Computed values

* amorphous indium-zinc oxide (1:5 In:Zn), O atom (bonded to 2 In and 2 Zn; 3.91 Å from the defect) at interstitial H (charge -1; as a hydroxyl; nearest metals Zn at 2.4 Å, Zn at 2.5 Å, Zn at 2.7 Å, Zn at 2.8 Å and In at 2.8 Å): DFT-r2SCAN (remark: not checked against measurements; a learned potential made the glass; it may ionize in a larger cell; metals trap two of the electrons, and in HSE06 such forms are almost never as stable as charge +1; includes a lasting rearrangement of the glass; without the cell's charged background, about 0.2 eV higher per unit of positive charge; with the core hole its sign may differ) initial-state O 1s core-level binding energy shift relative to the O average in the defect-free film 0.31 eV, initial-state O 1s core-level binding energy shift relative to the same atom in the defect-free structure 0.02 eV
* amorphous multicomponent oxide with In, Ga and Zn cations in a mole ratio of 3:1:1, O atom (bonded to 2 In and 1 Ga; to 3 In and 1 Ga without the defect; 3.05 Å from the defect) at an O vacancy holding two H (charge +2; as one H on metal and a hydroxyl; the missing O was bonded to 1 In and 2 Ga; nearest metals Ga at 1.9 Å, Ga at 2.2 Å, In at 2.8 Å, In at 3.4 Å and In at 3.5 Å): DFT-r2SCAN (remark: not checked against measurements; a learned potential made the glass; without the cell's charged background, about 0.2 eV higher per unit of positive charge; with the core hole its sign may differ) initial-state O 1s core-level binding energy shift relative to the O average in the defect-free film -0.05 eV, initial-state O 1s core-level binding energy shift relative to the same atom in the defect-free structure 0.21 eV
* amorphous multicomponent oxide with In, Ga and Zn cations in a mole ratio of 1:2:1, O atom (bonded to 1 In and 2 Zn; to 2 In and 2 Zn without the defect; 2.75 Å from the defect) at an O vacancy (charge +2; the missing O was bonded to 1 In, 1 Ga and 1 Zn; nearest metals Ga at 1.9 Å, Zn at 2.1 Å, In at 3.0 Å, In at 3.1 Å and In at 3.4 Å): DFT-r2SCAN (remark: not checked against measurements; a learned potential made the glass; the structure isn't a minimum in HSE06; includes a lasting rearrangement of the glass; without the cell's charged background, about 0.2 eV higher per unit of positive charge; with the core hole its sign may differ) initial-state O 1s core-level binding energy shift relative to the O average in the defect-free film -0.17 eV, initial-state O 1s core-level binding energy shift relative to the same atom in the defect-free structure -0.53 eV
* amorphous multicomponent oxide with In, Ga and Zn cations in a mole ratio of 2:3:1, O atom (bonded to 2 In and 1 Ga; 3.09 Å from the defect) at an O vacancy with one H 2.9 Å away (charge -1; as H on metal; the missing O was bonded to 2 In and 2 Ga; the metals nearest to the vacant site are Zn at 0.9 Å, In at 2.2 Å, In at 2.4 Å, Ga at 2.6 Å and Zn at 3.4 Å): DFT-r2SCAN (remark: not checked against measurements; a learned potential made the glass; metals trap two of the electrons, and in HSE06 such forms are almost never as stable as charge +1; without the cell's charged background, about 0.2 eV higher per unit of positive charge; with the core hole its sign may differ) initial-state O 1s core-level binding energy shift relative to the O average in the defect-free film -0.40 eV, initial-state O 1s core-level binding energy shift relative to the same atom in the defect-free structure -0.23 eV
* amorphous indium-gallium oxide (1:2 In:Ga), O atom (bonded to 3 In and 1 Ga; 3.20 Å from the defect) at interstitial H (charge +1; as a hydroxyl; nearest metals In at 2.5 Å, In at 2.5 Å, In at 2.7 Å, Ga at 2.7 Å and Ga at 2.7 Å): DFT-r2SCAN (remark: not checked against measurements; a learned potential made the glass; without the cell's charged background, about 0.2 eV higher per unit of positive charge; with the core hole its sign may differ) initial-state O 1s core-level binding energy shift relative to the O average in the defect-free film -0.07 eV, initial-state O 1s core-level binding energy shift relative to the same atom in the defect-free structure 0.15 eV
* amorphous gallium-zinc oxide (2:1 Ga:Zn), O atom (bonded to 2 Ga and 1 Zn; 3.57 Å from the defect) at interstitial H (charge +1; as a hydroxyl; nearest metals Ga at 2.4 Å, Zn at 2.5 Å, Ga at 2.5 Å, Ga at 2.6 Å and Zn at 3.3 Å): DFT-r2SCAN (remark: not checked against measurements; a learned potential made the glass; without the cell's charged background, about 0.2 eV higher per unit of positive charge; with the core hole its sign may differ) initial-state O 1s core-level binding energy shift relative to the O average in the defect-free film 0.24 eV, initial-state O 1s core-level binding energy shift relative to the same atom in the defect-free structure 0.20 eV
* amorphous multicomponent oxide with In, Ga and Zn cations in a mole ratio of 3:2:1, O atom (bonded to 2 In and 2 Ga; 3.69 Å from the defect) at interstitial H (charge -1; as H on metal; nearest metals In at 1.8 Å, In at 1.9 Å, Ga at 2.9 Å, Ga at 3.0 Å and Ga at 3.1 Å): DFT-r2SCAN (remark: not checked against measurements; a learned potential made the glass; usually not the lowest form at this charge; includes a lasting rearrangement of the glass; without the cell's charged background, about 0.2 eV higher per unit of positive charge; with the core hole its sign may differ) initial-state O 1s core-level binding energy shift relative to the O average in the defect-free film -0.13 eV, initial-state O 1s core-level binding energy shift relative to the same atom in the defect-free structure 0.02 eV
* amorphous multicomponent oxide with In, Ga and Zn cations in a mole ratio of 4:1:1, O atom (bonded to 3 In; 3.78 Å from the defect) at an O vacancy holding two H (charge +2; as one H on metal and a hydroxyl; the missing O was bonded to 3 In and 1 Zn; nearest metals In at 2.1 Å, In at 2.3 Å, Zn at 2.3 Å, In at 2.6 Å and Ga at 3.3 Å): DFT-r2SCAN (remark: not checked against measurements; a learned potential made the glass; without the cell's charged background, about 0.2 eV higher per unit of positive charge; with the core hole its sign may differ) initial-state O 1s core-level binding energy shift relative to the O average in the defect-free film -0.57 eV, initial-state O 1s core-level binding energy shift relative to the same atom in the defect-free structure 0.24 eV
* amorphous indium-gallium oxide (2:1 In:Ga), O atom (bonded to 2 In and 1 Ga; 3.37 Å from the defect) at an O vacancy holding one H (charge +1; as H on metal; the missing O was bonded to 4 In; nearest metals In at 2.2 Å, In at 2.2 Å, In at 2.5 Å, In at 2.6 Å and Ga at 3.6 Å): DFT-r2SCAN (remark: not checked against measurements; a learned potential made the glass; without the cell's charged background, about 0.2 eV higher per unit of positive charge; with the core hole its sign may differ) initial-state O 1s core-level binding energy shift relative to the O average in the defect-free film 0.05 eV, initial-state O 1s core-level binding energy shift relative to the same atom in the defect-free structure 0.07 eV
* amorphous multicomponent oxide with In, Ga and Zn cations in a mole ratio of 10:1:1, O atom (bonded to 4 In; 3.08 Å from the defect) at interstitial H (charge -1; as H on metal; nearest metals In at 1.8 Å, In at 2.6 Å, In at 2.9 Å, In at 3.0 Å and In at 3.1 Å): DFT-r2SCAN (remark: not checked against measurements; a learned potential made the glass; the structure isn't a minimum in HSE06; usually not the lowest form at this charge; without the cell's charged background, about 0.2 eV higher per unit of positive charge; with the core hole its sign may differ) initial-state O 1s core-level binding energy shift relative to the O average in the defect-free film -0.19 eV, initial-state O 1s core-level binding energy shift relative to the same atom in the defect-free structure -0.27 eV
* amorphous multicomponent oxide with In, Ga and Zn cations in a mole ratio of 1:1:4, O atom (bonded to 1 In, 1 Ga and 1 Zn; to 1 In, 1 Ga and 2 Zn without the defect; 3.19 Å from the defect) at an O vacancy with one H 3.0 Å away (charge -1; as H on metal; the missing O was bonded to 1 In and 2 Zn; the metals nearest to the vacant site are In at 1.5 Å, Zn at 1.7 Å, Zn at 2.6 Å, Ga at 3.1 Å and Zn at 3.1 Å): DFT-r2SCAN (remark: not checked against measurements; a learned potential made the glass; metals trap two of the electrons, and in HSE06 such forms are almost never as stable as charge +1; without the cell's charged background, about 0.2 eV higher per unit of positive charge; with the core hole its sign may differ) initial-state O 1s core-level binding energy shift relative to the O average in the defect-free film -0.13 eV, initial-state O 1s core-level binding energy shift relative to the same atom in the defect-free structure -0.29 eV
* amorphous multicomponent oxide with In, Ga and Zn cations in a mole ratio of 2:1:3, O atom (bonded to 2 In, 1 Ga and 1 Zn; 3.82 Å from the defect) at interstitial H (charge +1; as a hydroxyl; nearest metals Zn at 2.4 Å, In at 2.5 Å, Zn at 2.7 Å, In at 2.7 Å and Ga at 3.0 Å): DFT-r2SCAN (remark: not checked against measurements; a learned potential made the glass; includes a lasting rearrangement of the glass; without the cell's charged background, about 0.2 eV higher per unit of positive charge; with the core hole its sign may differ) initial-state O 1s core-level binding energy shift relative to the O average in the defect-free film -0.15 eV, initial-state O 1s core-level binding energy shift relative to the same atom in the defect-free structure 0.35 eV
* amorphous indium-gallium oxide (1:5 In:Ga), O atom (bonded to 3 Ga; 2.73 Å from the defect) at an O vacancy (charge +2; the missing O was bonded to 4 Ga; nearest metals Ga at 2.1 Å, Ga at 2.3 Å, Ga at 2.4 Å, Ga at 2.7 Å and Ga at 3.1 Å): DFT-r2SCAN (remark: not checked against measurements; a learned potential made the glass; includes a lasting rearrangement of the glass; without the cell's charged background, about 0.2 eV higher per unit of positive charge; with the core hole its sign may differ) initial-state O 1s core-level binding energy shift relative to the O average in the defect-free film 0.34 eV, initial-state O 1s core-level binding energy shift relative to the same atom in the defect-free structure 0.16 eV
* amorphous multicomponent oxide with In, Ga and Zn cations in a mole ratio of 5:1:3, O atom (of a hydroxyl; neighbours Zn at 2.04 Å (which has 4 O), Zn at 2.04 Å (4 O), In at 2.26 Å (6 O); H at 0.978 Å; 0.98 Å from the defect) at interstitial H (charge -1; as a hydroxyl; nearest metals Zn at 2.6 Å, In at 2.6 Å, Ga at 2.6 Å, Zn at 2.6 Å and Ga at 2.7 Å): DFT-r2SCAN (remark: not checked against measurements; a learned potential made the glass; it may ionize in a larger cell; metals trap two of the electrons, and in HSE06 such forms are almost never as stable as charge +1; includes a lasting rearrangement of the glass; without the cell's charged background, about 0.2 eV higher per unit of positive charge; with the core hole its sign may differ) initial-state O 1s core-level binding energy shift relative to the O average in the defect-free film 0.47 eV, initial-state O 1s core-level binding energy shift relative to the same atom in the defect-free structure 0.23 eV
* amorphous indium-zinc oxide (1:2 In:Zn), O atom (bonded to 1 In and 3 Zn; 3.06 Å from the defect) at an O vacancy (charge +2; the missing O was bonded to 2 In and 2 Zn; nearest metals Zn at 2.3 Å, Zn at 2.3 Å, In at 2.7 Å, In at 3.0 Å and Zn at 3.0 Å): DFT-r2SCAN (remark: not checked against measurements; a learned potential made the glass; without the cell's charged background, about 0.2 eV higher per unit of positive charge; with the core hole its sign may differ) initial-state O 1s core-level binding energy shift relative to the O average in the defect-free film -0.07 eV, initial-state O 1s core-level binding energy shift relative to the same atom in the defect-free structure 0.04 eV
* amorphous multicomponent oxide with In, Ga and Zn cations in a mole ratio of 1:4:1, O atom (bonded to 1 In and 2 Ga; 2.98 Å from the defect) at an O vacancy (charge +2; the missing O was bonded to 2 Ga and 1 Zn; nearest metals Ga at 1.9 Å, Zn at 2.1 Å, Ga at 2.6 Å, Ga at 3.4 Å and Ga at 3.4 Å): DFT-r2SCAN (remark: not checked against measurements; a learned potential made the glass; includes a lasting rearrangement of the glass; without the cell's charged background, about 0.2 eV higher per unit of positive charge; with the core hole its sign may differ) initial-state O 1s core-level binding energy shift relative to the O average in the defect-free film 0.09 eV, initial-state O 1s core-level binding energy shift relative to the same atom in the defect-free structure 0.03 eV